Simulation summary

[r2SCAN+rVV10] NiPd2 (space group I4/mmm, tetragonal), neutral nickel monovacancy (V_Ni), 27-atom simulation cell (remark: doubtful): net spin magnetization integrated over the cell = 13.85 Bohr magnetons
[DFT-r2SCAN] Zn2CdMg2Se5 (space group Imm2, orthorhombic), substitutional antimony on the selenium site (Sb_Se) (next to 3 Mg and 1 Zn), 2.86% Sb doping: net spin magnetization integrated over the cell = 1 Bohr magnetons, highest spin moment of any atom = 0.290 Bohr magnetons
[DFT-PBEsol] HgK2Te2 (space group Ibam, orthorhombic), substitutional antimony on the tellurium site (Sb_Te), on 1 of 12 sublattice sites: net spin magnetization integrated over the cell = 1 Bohr magnetons, highest spin moment of any atom = 0.342 Bohr magnetons
[DFT-PBEsol] YPd3Se4 (space group Pm-3n), neutral O interstitial, 32-atom cell (remark: doubtful): net spin magnetization integrated over the cell = 0.367 Bohr magnetons, highest spin moment of any atom = 0.246 Bohr magnetons
[BLYP] clinopyroxene magnesium metagermanate, substitutional gold on the magnesium site (Au_Mg) (site 2 of 2), 12.5% Au doping: net spin magnetization integrated over the cell = 1 Bohr magnetons, highest spin moment of any atom = 0.511 Bohr magnetons
[Hartree-Fock] Al2In6As7Sb (space group P3m1, trigonal), substitutional germanium on the arsenic site (Ge_As) (site 4 of 7), 14.3% Ge doping (remark: doubtful): net spin magnetization integrated over the cell = 0.250 Bohr magnetons, highest spin moment of any atom = 0.132 Bohr magnetons
[optPBE-vdW] ordered Sn0.25Si0.25Ge0.5 (space group Pmm2, orthorhombic), neutral germanium monovacancy (V_Ge) (site 3 of 6), 32-atom simulation cell (remark: doubtful): net spin magnetization integrated over the cell = 0.002 Bohr magnetons
[mBEEF] Hf2Sn2S5Se3 (space group Pm), neutral Se vacancy (site 3 of 3), 24-atom cell (remark: doubtful: the moment doesn't fit the electron count, so bands are partly filled on this k-mesh): net spin magnetization integrated over the cell = 1.541 Bohr magnetons, highest spin moment of any atom = 0.271 Bohr magnetons
[DFT-PBEsol] vysotskite (palladium monosulfide), substitutional sodium on the palladium site (Na_Pd) (site 1 of 3), 12.5% Na doping (remark: doubtful): net spin magnetization integrated over the cell = 0.347 Bohr magnetons, highest spin moment of any atom = 0.071 Bohr magnetons
[DFT-PBEsol] GaCd2LiS4 (space group I-42m, tetragonal), neutral cadmium monovacancy (V_Cd), 32-atom simulation cell (remark: doubtful: the moment doesn't fit the electron count, so bands are partly filled on this k-mesh): net spin magnetization integrated over the cell = 1.829 Bohr magnetons, highest spin moment of any atom = 0.208 Bohr magnetons
[optB88-vdW] Co7Si (space group Fm-3m, cubic), substitutional antimony on the silicon site (Sb_Si), on 1 of 4 sublattice sites (remark: doubtful): net spin magnetization integrated over the cell = 35 Bohr magnetons
[DFT-r2SCAN] rhombohedral LaGaO3 (space group R-3c), Gd substituting for La, 1 in 8: net spin magnetization integrated over the cell = 7 Bohr magnetons, highest spin moment of any atom = 6.942 Bohr magnetons
[r2SCAN+rVV10] rubidium tetrachloroaurate(III) (space group C2/c, monoclinic), substitutional platinum on the gold site (Pt_Au), on 1 of 6 sublattice sites: net spin magnetization integrated over the cell = 1 Bohr magnetons, highest spin moment of any atom = 0.510 Bohr magnetons
[DFT-PBEsol] FeSi-type RuSi (space group P213), Se substituting for Ru, 1 in 16 (remark: doubtful: the moment doesn't fit the electron count, so bands are partly filled on this k-mesh): net spin magnetization integrated over the cell = 1.094 Bohr magnetons, highest spin moment of any atom = 0.098 Bohr magnetons
[DFT (LDA)] Y2O2BrI (space group P4mm, tetragonal), substitutional selenium on the bromine site (Se_Br), on 1 of 4 sublattice sites: net spin magnetization integrated over the cell = 0.998 Bohr magnetons
[r2SCAN+rVV10] wolframite-type nickel(II) molybdate, substitutional lithium on the nickel site (Li_Ni), on 1 of 4 sublattice sites (remark: not the ground state): net spin magnetization integrated over the cell = 5 Bohr magnetons, highest spin moment of any atom = 1.440 Bohr magnetons